First-principles data

Within r2SCAN, an In atom (bonded to 5 O at 2.05 to 2.28 Å) (the lower in coupling of 2 such) in a-In₂O₃ (sample 5, generated by quenching, no defect introduced) (remark: such values missed their lab check, which had only other elements; a learned potential made the glass) is found to have a quadrupole coupling C_Q of ¹¹⁵In of -150 MHz and a field-gradient asymmetry η of 0.64.

Within LAK on r²SCAN geometries, an In atom (bonded to 5 O; to 6 O without the defect; 2.48 Å from the defect) at an O vacancy with one H 2.9 Å away (charge -1; as H on metal; the missing O was bonded to 2 In, 1 Ga and 1 Zn; the metals nearest to the vacant site are In at 1.4 Å, Ga at 1.7 Å, In at 2.5 Å, Zn at 2.5 Å and In at 3.6 Å) in amorphous multicomponent oxide with In, Ga and Zn cations in a mole ratio of 3:1:1 (remark: such values missed their lab check, which had only other elements; a learned potential made the glass; metals trap two of the electrons, and in HSE06 such forms are almost never as stable as charge +1) is found to have a quadrupole coupling C_Q of ¹¹⁵In of -107 MHz.